crystal	case	method	remark	mean length of the stretching bonds [Å]
(101)-oriented alpha-cristobalite SiO2 with 4.9 Q3 Si-OH surface sites per nm²	band of the Si-O stretch of OH bonded to Al and Si (one mode per cell) at the reacting site after the step O-SiMe3* + Al2Me6 → O-Al2Me5* + SiMe4 (earlier: SiMe3(NMe2) binds at O-H and loses NMe2 as HNMe2), in-plane cell area of 1.6 nm²	DFT-PBEsol	the product may have lower forms	1.690